* monoclinic zirconium dioxide, Be_Zr, charge -1, spin 1/2, about C1 symmetry, nucleus: Zr with 7 O at 2.05 to 2.21 Å, 2.2 Å from the atom with the most spin: DD-PBE0 on HSE06 geometries (remark: this charge is never the stable one; the isotropic part is numerically unsure by about 3 MHz; the isotropic part lacks core polarization) isotropic ⁹¹Zr hyperfine coupling a 13.3 MHz
* ordered Hf₀.₅Zr₀.₅O₂ [Pc], Sr_Hf-Mg_Hf complex, polar orthorhombic phase, Hf and Zr in alternate (001) planes, charge -1, spin 1/2, about C1 symmetry, nucleus: Zr with 7 O at 2.04 to 2.50 Å, 3.46 Å from the atom with the most spin: HSE06 (remark: this charge is never the stable one; the isotropic part is numerically unsure by about 3 MHz; the isotropic part lacks core polarization) isotropic ⁹¹Zr hyperfine coupling a 4.95 MHz